DFT results

* LiNdTi2O6 in Pmc21, (100) surface, ending in half a plane of LiO over O: DFT-r2SCAN outer atoms move out from slab middle (Li) -0.48 Å, outer atoms move out from slab middle (O) 0.03 Å
* zinc titanium oxide (Zn2Ti3O8) in #212, native oxygen interstitial: r2SCAN with HSE06 band edges emission width at 300 K (hole capture at charge -2) 0.66 eV
* indium germanate in #227, antisite indium on the germanium sublattice: r2SCAN with HSE06 band edges (remark: further charges may be stable) emission width at 300 K (electron capture at charge 0) 0.63 eV
* Zn2SnSiN4 in Pmn21, C on N's site, site 4b at 0.22 0.82 0.89: r2SCAN with HSE06 band edges unpaired electrons (charge 0) 1, unpaired electrons (charge -1) 0.00